DFT results

Q: What does r2SCAN+rVV10 give for the band of the Hf-Cl stretch of Cl bonded to Hf (mixed with the Hf-O stretch of OH bonded to Hf and Si; the lower in wavenumber of 2 such; one mode per cell) at the reacting site after the step O-HfCl3* + MeOH → O-HfCl2(OMe)* + HCl (earlier: HfCl4 binds at O-H and loses Cl as HCl) on (101) surface of α-cristobalite SiO₂ with 4.9 Q³ silanols/nm² (in-plane cell area of 1.6 nm²) (remark: the product may have lower forms; less sure, as it couples to atoms that were held)?
A: The share of the named motion in the band is 59 %.